{"compound": "FeGa2O4", "space_group": "Imma", "system": "start: HSE06", "method": "spin-polarised G₀W₀@HSE06 (with r2SCAN+U's spin-orbit coupling added)", "band gap by G0W0 from HSE06 with spin-orbit coupling [eV]": 1.74, "splitting of the conduction edge between the spins by G0W0 from HSE06 with spin-orbit coupling [eV]": 0.00, "margin from the conduction edge up to the lowest empty d level by G0W0 from HSE06 with spin-orbit coupling [eV]": 2.92}
{"compound": "Mn₆Si₂B", "space_group": "P6̄2m, No. 189", "method": "r²SCAN", "net magnetic moment [μB/atom]": 1.44}
{"compound": "HfAs", "space_group": "Fm3̄m, No. 225", "system": "spin-orbit: if heavy", "method": "the Boltzmann equation for a metal (r2SCAN, scaled by Ziman's formula, with PBEsol's spin-orbit correction)", "phonon-limited resistivity at 77 K by Ziman's formula [μΩ cm]": 10.70}
{"compound": "smithsonite (zinc carbonate)", "space_group": "R3̄c, No. 167", "method": "an optimally tuned hybrid (PBE-based, with a spin-orbit correction)", "calculated excess of the least direct gap over the band gap, by the optimally tuned hybrid [eV]": 0.97}